First-principles data

lithium borocarbide in No. 194 by PBEsol+D3(BJ) => mean electronic dielectric constant ε∞ 11.84, orientationally averaged refractive index in the long-wavelength limit 3.441
rutile tin(IV) oxide by DFT-PBEsol (remark: doubtful) => mean electronic dielectric constant ε∞ 4.635, orientationally averaged refractive index in the long-wavelength limit 2.153; vs observed: electronic permittivity 4 (rutile, directional average), refractive index 2.1
Y3GaN4 in No. 156, at 8 GPa by DFT-PBE (remark: doubtful) => mean electronic dielectric constant ε∞ 7.515, orientationally averaged refractive index in the long-wavelength limit 2.741
LaYSc2O6 in No. 121 by DFT (LDA) => mean electronic dielectric constant ε∞ 5.134